Simulation summary

At the DFT-HSE06 level, FeGeMn (space group Pmmn) ((001)-plane biaxial strain: +0.8%) shows an average DOS within approximately ±0.2 eV of the Fermi level of 0.383 states/eV per atom, a spin polarization P close to the Fermi level of -13.33 % and a largest single-site spin moment (m_max) of 3.625 μ_B.

At the DFT-HSE06 level, Ag2GaPd4Zn (space group P4/mmm) shows an average DOS within approximately ±0.2 eV of the Fermi level of 0.231 states/eV per atom, a modulus of rigidity (Hill average) of 53.03 GPa, a VRH-averaged elastic modulus E of 140.2 GPa, an elastic stiffness constant C11 of 189.1 GPa, an elastic stiffness constant C12 of 100.5 GPa and an elastic stiffness constant C13 of 109.7 GPa.

According to GAM, Cu5Sn (space group Cmmm) (at 12 GPa) has an average DOS within approximately ±0.2 eV of the Fermi level of 0.268 states/eV per atom.

According to WC, Pt (platinum) (space group R-3m) has an average DOS within approximately ±0.2 eV of the Fermi level of 1.826 states/eV per atom and a Fermi velocity averaged over the Fermi surface of 3.580 10⁵ m/s.

According to r2SCAN-L, Cu4InMg (space group F-43m) has an average DOS within approximately ±0.2 eV of the Fermi level of 0.454 states/eV per atom.

According to DFT-HSE06, NiTa7 (space group I4/mmm) has an average DOS within approximately ±0.2 eV of the Fermi level of 0.524 states/eV per atom.

At the r2SCAN+SOC level, GaMn2Ti (space group Fm-3m) (using the TiRu2Ga cell parameters) (remark: doubtful) shows an average DOS within approximately ±0.2 eV of the Fermi level of 0.718 states/eV per atom, a largest single-site spin moment (m_max) of 3.156 μ_B and a maximum magnitude of the site-projected orbital moment of 0.013 μ_B.

At the DFT (LDA) level, Sn4GeSiC2 (space group Pm) shows an average DOS within approximately ±0.2 eV of the Fermi level of 0.202 states/eV per atom.

According to DFT-HSE06, Au2Nb (space group P6/mmm) ((11-20)-plane biaxial strain: -4.5%) has an average DOS within approximately ±0.2 eV of the Fermi level of 0.202 states/eV per atom.

At the TPSS level, ZrSe2 (zirconium diselenide) (space group R-3m) (using the TiSe2 cell parameters) shows an average DOS within approximately ±0.2 eV of the Fermi level of 0.198 states/eV per atom and a Fermi velocity averaged over the Fermi surface of 5.293 10⁵ m/s.

At the DFT-PBEsol level, AuNi6Pt (space group P4/mmm) (under biaxial strain of -2.25% in the (001) plane, other dimensions fixed) shows an average DOS within approximately ±0.2 eV of the Fermi level of 1.552 states/eV per atom, a spin polarization P close to the Fermi level of -68.50 %, a largest single-site spin moment (m_max) of 0.574 μ_B and a direction-averaged in-plane stress σip (positive for tension) of -12.36 GPa.

At the DFT-HSE06 level, Al3Cu2 (space group P-3m1) shows an average DOS within approximately ±0.2 eV of the Fermi level of 0.182 states/eV per atom.

At the vdW-DF-C09 level, S3Se2TeZr3 (space group P3m1) shows an average DOS within approximately ±0.2 eV of the Fermi level of 0.199 states/eV per atom.

According to rSCAN, Hg4Se2SnTe3 (space group R3m) has an average DOS within approximately ±0.2 eV of the Fermi level of 0.266 states/eV per atom.

At the r2SCAN-L level, In4ScY3 (space group Im-3m) (using the Y3ScAl4 cell parameters) shows an average DOS within approximately ±0.2 eV of the Fermi level of 0.394 states/eV per atom.

According to DFT-PBEsol, Cu2Mn2N (space group P4/mmm) has an average DOS within approximately ±0.2 eV of the Fermi level of 0.684 states/eV per atom, a spin polarization P close to the Fermi level of -14.63 %, a largest single-site spin moment (m_max) of 3.613 μ_B, a MAE (positive for easy axis) of 0.065 meV per atom, a K_MCA (> 0 for an easy axis) of 0.939 MJ/m³ and an orbital magnetic moment of the most magnetic element of 0.014 μ_B.

According to WC, Cu2InNi2Pd (space group P3m1) has an average DOS within approximately ±0.2 eV of the Fermi level of 0.592 states/eV per atom.

According to DFT (LDA), TaNbInB (space group P-3m1) has an average DOS within approximately ±0.2 eV of the Fermi level of 0.253 states/eV per atom.

At the DFT-r2SCAN level, Rh7Al (space group Fm-3m) shows an average DOS within approximately ±0.2 eV of the Fermi level of 0.944 states/eV per atom.

At the MS0 level, CoGa4RuSc3 (space group P-6) shows an average DOS within approximately ±0.2 eV of the Fermi level of 0.543 states/eV per atom.

At the GAM level, NiO2 (nickel dioxide) (space group I4_1/amd) shows an average DOS within approximately ±0.2 eV of the Fermi level of 0.771 states/eV per atom.

At the DFT-r2SCAN level, As3In4N (space group Pmm2) ((001)-plane biaxial strain: -0.75%) shows an average DOS within approximately ±0.2 eV of the Fermi level of 0.033 states/eV per atom, a strain-induced change in total energy of 0.844 meV per atom and a direction-averaged in-plane stress σip (positive for tension) of -0.646 GPa.

According to DFT-r2SCAN, AsC4HfZr4 (space group I4/mmm) has an average DOS within approximately ±0.2 eV of the Fermi level of 0.183 states/eV per atom.

According to DFT-HSE06, IrO2 (iridium oxide) (space group P4_2/mnm) has an average DOS within approximately ±0.2 eV of the Fermi level of 0.377 states/eV per atom.

According to OFR2, NbC (space group F-43m) has an average DOS within approximately ±0.2 eV of the Fermi level of 0.479 states/eV per atom, a Fermi velocity averaged over the Fermi surface of 5.503 10⁵ m/s and an energy relative to the rock-salt phase of 575.4 meV per atom.

At the optB88-vdW level, BaIn4IrRh2 (space group R-3m) shows an average DOS within approximately ±0.2 eV of the Fermi level of 0.524 states/eV per atom.

According to GAM, TaTiW5 (space group Fmm2) has an average DOS within approximately ±0.2 eV of the Fermi level of 0.681 states/eV per atom.

At the DFT-r2SCAN level, Fe2Co3Ni2 (space group R3m) (on the lattice of Ru2Co3Ni2) shows an average DOS within approximately ±0.2 eV of the Fermi level of 1.140 states/eV per atom, a spin polarization P close to the Fermi level of -76.20 % and a largest single-site spin moment (m_max) of 2.973 μ_B.

According to DFT (LDA), Ni5Sc (space group P6/mmm) ([1-100]–[11-20] shear strain: +4.5%) has an average DOS within approximately ±0.2 eV of the Fermi level of 1.002 states/eV per atom, a spin polarization P close to the Fermi level of -23.89 % and a largest single-site spin moment (m_max) of 0.344 μ_B.

According to revTPSS, D022 niobium trialuminide ((110)-plane biaxial strain: -2%) has an average DOS within approximately ±0.2 eV of the Fermi level of 0.155 states/eV per atom, a Fermi velocity averaged over the Fermi surface of 2.899 10⁵ m/s, a strain-induced change in total energy of 14.66 meV per atom and a direction-averaged in-plane stress σip (positive for tension) of -7.645 GPa.

At the DFT (LDA) level, Al4Co2Cu (space group C2/m) shows an average DOS within approximately ±0.2 eV of the Fermi level of 0.676 states/eV per atom, a spin polarization P close to the Fermi level of -44.57 % and a largest single-site spin moment (m_max) of 0.766 μ_B.

At the BLYP level, Fe5MnPt2 (space group Pmmm) shows an average DOS within approximately ±0.2 eV of the Fermi level of 0.839 states/eV per atom, a spin polarization P close to the Fermi level of -53.98 % and a largest single-site spin moment (m_max) of 3.459 μ_B.